Calculated properties

Task: estimate the PET-OMat-S (machine-learned potential) result for MoWGe2Si2 in C2/m (2 + 2 superlattice).
Answer: formation energy from the elements -0.18 eV atom⁻¹

Task: estimate the DFT-r2SCAN result for a two-dimensional crystal of Bi2SeTe2 (two monolayers stacked with a 180° twist, tellurium above tellurium).
Answer: IP 5.38 eV

Q: What does PET-OMat-S (machine-learned potential) give for Sr4TeSe3 in #221?
A: The formation energy from the elements is -1.96 eV atom⁻¹.

Task: estimate the MACE-MPA-0 (machine-learned potential) result for LiSbS2 in #123.
Answer: atomic volume 20.0 Å3/atom

Q: What does DFT-PBE give for NiPd in #123 (m/n superlattice, m = 3, n = 3)?
A: The atomic volume is 13.2 Å3/atom.

Task: estimate the PET-MAD-S 1.6+D3(BJ) (machine-learned potential) result for Mg2ZnCdTe4 in #115 (m/n superlattice, m = 3, n = 3).
Answer: formation energy from the elements -0.80 eV atom⁻¹

Task: estimate the DFT-r2SCAN result for YScAlInN4 in Cm (1 + 1 superlattice).
Answer: D_calc 5.695 g/cm³, mean NN distance 2.133 Å, a-axis lattice constant 10.61 Å, b 3.171 Å, lattice parameter c 5.783 Å and β (conventional cell) 96.22 °

Q: What does DFT-r2SCAN give for HfZrGeSiO8 in #3 (m/n superlattice, m = 2, n = 2)?
A: The atomic volume is 10.1 Å3/atom.

Task: estimate the r2SCAN+D3(BJ) result for a sheet of GaS (two layers, parallel, S over Ga).
Answer: adhesion energy between the two layers 0.261 J/m2

Q: What does DFT-r2SCAN give for HfTiCN in #156?
A: The formation energy from the elements is -1.34 eV atom⁻¹.

Task: estimate the DFT-PBEsol result for Pb2STe in #6 (remark: doubtful: it includes the strain energy of another functional's geometry).
Answer: formation energy from the elements -0.38 eV atom⁻¹

Task: estimate the HSE03 result for a two-dimensional crystal of GeBiSbS4 (180°-twisted bilayer, S-on-Ge stacking) (remark: doubtful: the step to a band edge, which was taken from another method's bands, may not hold here).
Answer: calculated bandgap 0.00 eV